Within r²SCAN+rVV10, SiHMe(OEt)2 adsorbed on α-cristobalite SiO2(101) with 4.9 single silanols per nm² (molecular adsorption, coverage 0.61 nm⁻²) (remark: this method missed its lab check) is found to have an adsorbate binding energy E<sub>b</sub> (more negative = stronger binding) of -1.05 eV.
HCl adsorbed on Si(111), with one F on each top Si atom (coverage 0.87 per nm², intact) was studied in RPA+rSE@PBEsol//r²SCAN+rVV10 (remark: not checked against measurements; an idealized termination), where its adsorbate binding energy E<sub>b</sub> (more negative = stronger binding) equals -0.11 eV.